formula, symmetry, case, theory, remark, result, measured
intermetallic ScNi3Ga2, P63/mmc, -, BLYP, doubtful: it includes the strain energy of another functional's geometry, formation enthalpy -0.47 eV per atom, -
intermetallic Ir3PdCu2, P4mm, -, SevenNet-l3i5 (machine-learned potential), without LO-TO splitting, highest-frequency Γ mode without LO–TO splitting 239 cm^-1, -
cobalt chromium gallium oxide (Co2CrGaO6), R3, -0.8% biaxial strain in the (0001) plane, HSE03, -, net spin moment 0.30 μB per atom, -
sodium cerium nitride (Na2CeN2), P-3m1, -, PET-OMat-S (machine-learned potential), -, volume 15.9 Å^3/atom, -
ZnGeO3, R-3c, on the lattice of ZnSnO3, HSE06 hybrid DFT, -, effective mass of electrons 0.17 m_e, -
intermetallic V7Ni, Im-3m, -, r2SCAN meta-GGA, -, bulk modulus B_0 200 GPa, -
Mg3ZnSn2Si2O12, P1, -, LAK, doubtful: the cell isn't fully relaxed, reciprocal of the direction-averaged inverse hole effective mass 2.749 m_e, -
C18H16N2O4, P-1, -, r2SCAN meta-GGA, doubtful, reciprocal of the direction-averaged inverse hole effective mass 4.593 m_e, -
intermetallic Mn2Fe3Ni2, I4mm, -, MEAM (force field), -, lowest zone-centre optic mode frequency (negative when imaginary) 72.71 cm^-1, -
Nb8Co4SnSb3, Cm, -, r2SCAN meta-GGA, -, volume 17.6 Å^3/atom, -
massicot (PbO), -, -1% uniaxial strain along [010], DD-RSH-CAM, -, theoretical bandgap 3.23 eV, "unstrained PbO (massicot (β), Pbcm): band gap = 2.8 eV (approximate value)"
Sc3Ni2Hg, P4/mmm, -, HSEsol, -, theoretical bandgap 0.00 eV, -